Compound & System & Theory & Remark & Result \\
\hline
amorphous indium-gallium oxide (3:1 In:Ga) & O atom (bonded to 4 In; to 3 In without the defect; 2.98 Å from the defect) at interstitial H (charge -1; as H on metal; nearest metals In at 1.8 Å, In at 1.9 Å, Ga at 3.1 Å, In at 3.2 Å and In at 3.4 Å) & LAK on r2SCAN geometries & such values missed their lab check; a learned potential made the glass; usually not the lowest form at this charge; includes a lasting rearrangement of the glass & nuclear quadrupole coupling constant C_Q of ¹⁷O 3.79 MHz \\
ferroelectric orthorhombic ZrO$_{2}$ & $\mathrm{Ag_{i}}$ defect, μ$_{i}$ = μ$_{i}$(pure element) for every species & r2SCAN with HSE06 band edges & a lower state may be missing; not checked against measurements & defect formation energy at mid-gap 5.43 eV; most stable charge state with the Fermi level at midgap 1 e \\
the gas-phase ion-pair formation e⁻ + Mo(NtBu)2Me2 → Mo(NtBu)Me2⁻ + NtBu⁺ (rearranged) + e⁻ & - & B2GP-PLYP-D3(BJ)//ωB97X-D3(BJ) & not checked against measurements; a ground state's spin is unsure & thermochemical reaction threshold ΔE(0 K) 10.91 eV \\
Si(100)-(2×1) with OH-Si-Si-H dimers, all oriented the same way along the row & reaction O-H* + MoO2Cl2 → O-MoO2Cl* + HCl (first ligand exchange), periodic surface cell, 1.18 nm² & transition-state theory on HSE06-D3(BJ)//r2SCAN+rVV10 with a ωB97M-V cluster correction & r2SCAN+rVV10 missed its lab check on barriers & log10 k$_{ads}$→TS (k in s⁻¹) at 400 °C 8.2 \\
reaction MoCp2* → Mo(cyclo[CCHCHCHCH])(Cp)* + H* on Si-terminated tetragonal MoSi2(112) & - & harmonic transition-state theory on r2SCAN+rVV10//rev-vdW-DF2 & the same calculation in rev-vdW-DF2 missed its lab check on barriers; the barrier may be too low, as DFT didn't follow the whole path & log10 k$_{f}$(200 °C) in s⁻¹ -0.9; log10 k$_{f}$(300 °C) in s⁻¹ 1.4; log10 k$_{f}$(400 °C) in s⁻¹ 3.1; 300 °C reverse rate constant per site at unit coverages, log10(k/s⁻¹) -7.3 \\
amorphous indium-gallium oxide (1:5 In:Ga) & O atom (bonded to 3 Ga; 3.80 Å from the defect) at interstitial H (charge -1; as H on metal; nearest metals Ga at 1.7 Å, Ga at 1.8 Å, Ga at 2.3 Å, Ga at 2.8 Å and In at 3.3 Å) & LAK on r2SCAN geometries & such values missed their lab check; a learned potential made the glass; usually not the lowest form at this charge & nuclear quadrupole coupling constant C_Q of ¹⁷O 5.16 MHz \\
amorphous InGaZnO$_{4}$ (a-InGaZnO$_{4}$) & O atom (bonded to 2 In and 1 Ga; 2.73 Å from the defect) at interstitial H (charge +1; as a hydroxyl; nearest metals In at 2.4 Å, Zn at 2.5 Å, Zn at 2.6 Å, In at 2.6 Å and Ga at 2.7 Å) & LAK on r2SCAN geometries & such values missed their lab check; a learned potential made the glass & nuclear quadrupole coupling constant C_Q of ¹⁷O 3.03 MHz \\
amorphous SiO$_{2}$ with 4.1 OH/nm² & reaction [C2H3O2]* + Ru(EtCp)(NC4H4) → EtCp* + [C2H3O2]Ru(NC4H4) (Ru(EtCp)(NC4H4) = (ethylcyclopentadienyl)(pyrrolyl)ruthenium) at a full inhibitor layer of acetic acid (bound by AcOH + OH* → C2H3O2* + H2O; 3.4 per nm²), less one molecule per cell,, 1.45 nm² supercell, gas pressure 10 Pa & transition-state theory on HSE06-D3(BJ)//r2SCAN+rVV10 & not checked against measurements; from a constrained structure, not a true saddle; one patch of a glass that a learned potential made; the slab has a lower form; with estimated vibrations & decadic logarithm of the rate coefficient in s⁻¹ for reaction out of the adsorbed state at 250 °C -24.7 \\